PBEsol run on MgZnO2 (space group P3m1), +3% (11-20) biaxial strain (remark: without LO-TO splitting) finished: top zone-centre optical mode = 515 cm⁻¹
PBE run on Ni3Cu3Sn2 (space group Pmm2), +2.4% (001) biaxial strain, out-of-plane dimension fixed finished: DOS within ~0.2 eV of EF = 0.529 states/eV per atom
PET-OMAD-S+D3(BJ) (machine-learned potential) run on BiSbCl (space group Cm) finished: volume per atom = 27.8 Å³ per atom
PBE run on CaMnTe2 (space group C2/m) finished: heat of formation = -0.82 eV per atom
LDA run on Pb2OS (space group R-3m) finished: DOS within ~0.2 eV of EF = 0.024 states/eV per atom
GW (G₀W₀@PBE) run on aluminum phosphide (AlP) (space group P6_3mc), with the lattice vectors of AlAs finished: calculated minimum direct energy gap = 2.913 eV [expt.: unstrained AlP (zincblende, F-43m): smallest direct gap 3.63 eV (at zone centre, extrapolated to 0 K)]
PBE run on Cu2PbZrS4 (space group Pm) (remark: doubtful: the gap is so narrow that the bands may be inverted) finished: harmonic mean of the directional hole effective masses = 0.603 m₀
WC run on Sn2GeSi (space group Pmm2), +1% (001) biaxial strain finished: DOS within ~0.2 eV of EF = 0.060 states/eV per atom
MACE-MPA-0+D3(BJ) (machine-learned potential) run on MnZn4S5 (space group P3m1), -1.6% (11-20) biaxial strain finished: ΔE vs. the undeformed cell = 3.489 meV atom⁻¹, mean biaxial stress (tension positive) = -1.738 GPa
PBE run on ZrMoN2 (space group R-3m) finished: DOS within ~0.2 eV of EF = 0.546 states/eV per atom, average vF = 4.751 10⁵ m/s
PET-OMat-S (machine-learned potential) run on Ba3CdP2O (space group P4/mmm) finished: volume per atom = 33.2 Å³ per atom
PBEsol run on Hf2ZrTiO8 (space group P-4m2) finished: calculated E_gap = 2.31 eV